When Zn substituting for In in Ba2In2O5 (C2/c) (1 in 8) is calculated with r²SCAN+rVV10, the total magnetic moment per cell is 1 μ_B and the maximum site-projected spin moment is 0.477 μ_B. When Sb(As) (site 2 of 3) in InGa6As7 (#146) (1 of 14 replaced) is calculated with TPSS (remark: doubtful: it includes the strain energy of another functional's geometry), the substitution energy is 0.61 eV. When Si(Te)^0 in a sheet of Si2Te (supercell size: 24 atoms, chemical potential limit: Si-rich) is calculated with DFT-PBEsol, the ΔEf is 1.23 eV. We ran DFT-r2SCAN on the MgFeRhPt (110) surface (#216) (8.6 Å thick film) and found that its net magnetization is 1.05 μ_B/atom. When YPt2Ge (#194) is calculated with DFT-r2SCAN, the atomic volume is 18.6 Å^3/atom. When Cr(Cu) in a sheet of copper metagermanate (1 of 6 replaced) is calculated with DFT-r2SCAN, the substitution energy is -2.45 eV. We ran PBEsol+DMFT on the Co2Cu2Al (10-11) surface (#166) (4.4 Å thick film) and found that its maximum dynamically screened moment of a d shell in the paramagnetic state is 1.048 μ_B, its largest instantaneous d-shell moment m_inst is 1.630 μ_B and its quasiparticle mass enhancement is 2.374. When B(i)^0 in Zr5Rh2Pt (#69) (cell size N_atoms = 32) is calculated with MS-PBEl, the density of states within about 0.4 eV of the Fermi energy is 1.052 states/eV per atom. We ran DFT-PBEsol on the La5CoAu2 (010) surface (#55) (12.4 Å thick film) and found that its work function φ is 2.75 eV. We ran DFT-PBEsol on the NbCuSn (001) surface (#62) (11.8 Å thick film) and found that its work function φ is 4.20 eV. We ran HSEsol on Ba2UCoO6 (#225) (remark: doubtful) and found that its density of states within about 0.4 eV of the Fermi energy is 0.355 states/eV per atom and its degree of spin polarisation around EF is -100 %. When a (001) thin film of Y3Ag8 (approx. thickness: 11 Å, orientation: {210} (parent cubic basis), substitution: Cu for outermost Ag) is calculated with DFT-HSE06, the density of states within about 0.2 eV of the Fermi energy is 0.413 states/eV per atom. We ran DFT-r2SCAN on Co6NiAgCu4 (#8) and found that its atomic volume is 11.6 Å^3/atom. We ran DFT-r2SCAN on the Ni2CuAl (100) surface (#139) (7.4 Å thick film) and found that its work function φ is 4.72 eV. When the Sc2NO (001) surface (#15) (8.9 Å thick film) is calculated with WC, the density of states within about 0.2 eV of the Fermi energy is 0.255 states/eV per atom. We ran DFT-r2SCAN on V(Y)^0 in LaY2In6 (#191) (cell size N_atoms = 27) and found that its density of states within about 0.4 eV of the Fermi energy is 0.525 states/eV per atom. When the (11-20) surface of CoRhF6 (R-3) (9.9 Å film) is calculated with DFT-r2SCAN, the E_vac − E_CBM is 7.59 eV. We ran DFT-HSE06 on Hf substituting for Zr (next to 4 Al, 4 Pd and 4 Zr) in Zr3Pd2Al (P4/mmm) (1 in 12) and found that its density of states within about 0.4 eV of the Fermi energy is 0.722 states/eV per atom. When Mn substituting for Co (next to 2 Co, 4 Cr and 6 Hf) in HfCrCo (Amm2) (1 in 12) is calculated with DFT-PBEsol, the density of states within about 0.4 eV of the Fermi energy is 1.102 states/eV per atom. When Co2Hf3Ge4 (#12) is calculated with DFT-HSE06 (remark: doubtful: it includes the strain energy of another functional's geometry), the ΔEf is -0.45 eV atom⁻¹. We ran PET-OMAD-S (machine-learned potential) on a neutral Se vacancy in Cd3ZnSe4 (P-43m) (32-atom cell, from the pure elements) and found that its ΔEf is 2.48 eV. When Hf2ZrNi2Si3 (C2/m) is calculated with DFT-r2SCAN, the ΔEf is -0.92 eV atom⁻¹. When Pb(Ga) in ordered In0.75Ga0.25P (#115) (1 of 4 replaced) is calculated with DFT-r2SCAN, the substitution energy is 1.69 eV. When the Ba3Pd4Zn4 (100) surface (#217) (7.9 Å thick film) is calculated with DFT-r2SCAN, the avg. NN distance rNN is 2.695 Å, the film thickness (nucleus to nucleus) is 6.910 Å and the closest atom–atom distance is 2.418 Å. We ran DFT-PBEsol on a neutral S-on-Br antisite in a sheet of ZrS2Br2 (30-atom cell) (remark: doubtful) and found that its E_vac − E_CBM is 5.78 eV. When a neutral H interstitial in LaScCu4 (P6/mmm) (24-atom cell, from the pure elements) is calculated with DFT-r2SCAN, the ΔEf is -0.34 eV. When a (100) thin film of MgHfBi (~11 Å thick ({110} of the parent tetragonal lattice), outermost Mg replaced by Cd) is calculated with DFT-HSE06, the calculated electronic band gap is 0.00 eV. We ran DFT-HSE06 on In substituting for Ir in VIr3 (Pm-3m) (1 in 24) and found that its density of states within about 0.4 eV of the Fermi energy is 0.385 states/eV per atom. We ran DFT (LDA) on Rb2SrSn2S4 (#12) and found that its ΔEf is -1.33 eV atom⁻¹. When V(Ga)^0 in PtGaGe (#216) (cell size N_atoms = 24) is calculated with DFT-r2SCAN, the mean outward displacement of first-shell atoms from the defect site is 0.048 Å and the displacement d_max of the most displaced host atom is 0.074 Å. We ran DFT-HSE06 on the (110) surface of Hf2MoPd (Fm-3m) (6.9 Å film) (remark: doubtful: it includes the strain energy of another functional's geometry) and found that its surface formation energy is 2.25 J/m^2. We ran DFT-PBEsol on O(i)^0 in La2CuSi (#160) (cell size N_atoms = 32) and found that its density of states within about 0.4 eV of the Fermi energy is 0.619 states/eV per atom.